Calculated properties

When La2Pd6Ge (space group C2/m) is calculated with r²SCAN, the electrons per atom (filled shells, Ge 4s) is 1.4, the band centre from the Fermi level (filled shells, Ge 4s) is -9.44 eV, the electrons per atom (filled shells, Ge 4p) is 2.7 and the band centre from the Fermi level (filled shells, Ge 4p) is -3.69 eV.
When Ni12Zn3Ga (space group P4/mmm) is calculated with r²SCAN, the electrons per atom (filled shells, Ni 3d) is 8.9, the band centre from the Fermi level (filled shells, Ni 3d) is -1.89 eV, the electrons per atom (filled shells, Zn 3d) is 10, the band centre from the Fermi level (filled shells, Zn 3d) is -7.26 eV, the electrons per atom (filled shells, Ga 4s) is 1.3 and the band centre from the Fermi level (filled shells, Ga 4s) is -7.56 eV.
When BiIn4Sn2 (space group R-3m) is calculated with r²SCAN, the electrons per atom (filled shells, In 5s) is 1.4, the band centre from the Fermi level (filled shells, In 5s) is -4.44 eV, the electrons per atom (filled shells, In 5p) is 1.7, the band centre from the Fermi level (filled shells, In 5p) is -3.78 eV, the electrons per atom (filled shells, Sn 5s) is 1.7 and the band centre from the Fermi level (filled shells, Sn 5s) is -6.45 eV.
We ran r²SCAN on FeMo2Ni6 (space group C2/m) and found that its electrons per atom (filled shells, Mo 4d) is 5.4, its band centre from the Fermi level (filled shells, Mo 4d) is -3.29 eV, its electrons per atom (filled shells, Fe 3d) is 6.7, its band centre from the Fermi level (filled shells, Fe 3d) is -2.92 eV, its electrons per atom (filled shells, Ni 3d) is 8.8 and its band centre from the Fermi level (filled shells, Ni 3d) is -2.19 eV.
We ran r²SCAN on IrZr (space group Cmcm) and found that its electrons per atom (filled shells, Zr 4d) is 2.9, its band centre from the Fermi level (filled shells, Zr 4d) is -3.10 eV, its electrons per atom (filled shells, Ir 5d) is 8.0 and its band centre from the Fermi level (filled shells, Ir 5d) is -3.20 eV.
We ran r2SCAN+rVV10 on F16Ge7 (space group Cc) and found that its electrons per atom (filled shells, Ge 4s) is 1.5, its band centre from the valence band top (filled shells, Ge 4s) is -3.80 eV, its electrons per atom (filled shells, Ge 4p) is 0.9, its band centre from the valence band top (filled shells, Ge 4p) is -3.68 eV, its electrons per atom (filled shells, F 2p) is 5.6 and its band centre from the valence band top (filled shells, F 2p) is -3.85 eV.
We ran r²SCAN on Al4CrFe7 (space group P-3m1) and found that its electrons per atom (filled shells, Cr 3d) is 5.2, its band centre from the Fermi level (filled shells, Cr 3d) is -1.94 eV, its electrons per atom (filled shells, Fe 3d) is 6.8, its band centre from the Fermi level (filled shells, Fe 3d) is -2.49 eV, its electrons per atom (filled shells, Al 3p) is 2.6 and its band centre from the Fermi level (filled shells, Al 3p) is -3.84 eV.
When ThRh2Ge2 (space group I4/mmm) is calculated with r²SCAN, the electrons per atom (filled shells, Th 6d) is 2.7, the band centre from the Fermi level (filled shells, Th 6d) is -2.95 eV, the electrons per atom (filled shells, Th 5f) is 0.5, the band centre from the Fermi level (filled shells, Th 5f) is -2.13 eV, the electrons per atom (filled shells, Rh 4d) is 8.3 and the band centre from the Fermi level (filled shells, Rh 4d) is -3.13 eV.
When BaBi3 (space group Cmcm) is calculated with r2SCAN+rVV10, the electrons per atom (filled shells, Ba 5p) is 6.0, the band centre from the Fermi level (filled shells, Ba 5p) is -14.14 eV, the electrons per atom (filled shells, Bi 6s) is 1.9, the band centre from the Fermi level (filled shells, Bi 6s) is -10.91 eV, the electrons per atom (filled shells, Bi 6p) is 3.5 and the band centre from the Fermi level (filled shells, Bi 6p) is -2.52 eV.
When Nb2FeAu (space group P4/mmm) is calculated with r²SCAN, the electrons per atom (filled shells, Nb 4d) is 4.4, the band centre from the Fermi level (filled shells, Nb 4d) is -2.22 eV, the electrons per atom (filled shells, Fe 3d) is 6.7, the band centre from the Fermi level (filled shells, Fe 3d) is -2.23 eV, the electrons per atom (filled shells, Au 5d) is 9.6 and the band centre from the Fermi level (filled shells, Au 5d) is -5.26 eV.
When anti-PbO-type cobalt(II) selenide is calculated with r2SCAN+rVV10, the electrons per atom (filled shells, Co 3d) is 7.7, the band centre from the Fermi level (filled shells, Co 3d) is -2.55 eV, the electrons per atom (filled shells, Se 4p) is 4.5 and the band centre from the Fermi level (filled shells, Se 4p) is -4.27 eV.
When BiRhSb (space group P2_1/c) is calculated with r²SCAN, the electrons per atom (filled shells, Rh 4d) is 8.4, the band centre from the Fermi level (filled shells, Rh 4d) is -2.83 eV, the electrons per atom (filled shells, Bi 6s) is 1.8, the band centre from the Fermi level (filled shells, Bi 6s) is -11.06 eV, the electrons per atom (filled shells, Bi 6p) is 3.1 and the band centre from the Fermi level (filled shells, Bi 6p) is -2.97 eV.
We ran r2SCAN+rVV10 on C5H9Cl2O3V (space group C2/c) and found that its electrons per atom (filled shells, V 3d) is 3.1, its band centre from the valence band top (filled shells, V 3d) is -3.16 eV, its electrons per atom (filled shells, H 1s) is 0.7, its band centre from the valence band top (filled shells, H 1s) is -4.45 eV, its electrons per atom (filled shells, C 2p) is 2.9 and its band centre from the valence band top (filled shells, C 2p) is -4.13 eV.
We ran r²SCAN on B4Mo3Ta3 (space group Amm2) and found that its electrons per atom (filled shells, Ta 5d) is 3.8, its band centre from the Fermi level (filled shells, Ta 5d) is -3.63 eV, its electrons per atom (filled shells, Mo 4d) is 5.1, its band centre from the Fermi level (filled shells, Mo 4d) is -3.31 eV, its electrons per atom (filled shells, B 2p) is 2.6 and its band centre from the Fermi level (filled shells, B 2p) is -4.38 eV.
We ran r2SCAN+rVV10 on Ca5Sn2As6 (space group Pbam) and found that its electrons per atom (filled shells, Sn 5s) is 1.3, its band centre from the valence band top (filled shells, Sn 5s) is -8.51 eV, its electrons per atom (filled shells, Sn 5p) is 2.5, its electrons per atom (filled shells, As 4s) is 1.7, its band centre from the valence band top (filled shells, As 4s) is -10.40 eV and its electrons per atom (filled shells, As 4p) is 4.4.
We ran r²SCAN on FeGa2Ru3 (space group P4/mmm) and found that its electrons per atom (filled shells, Ga 4p) is 2.1 and its band centre from the Fermi level (filled shells, Ga 4p) is -4.01 eV.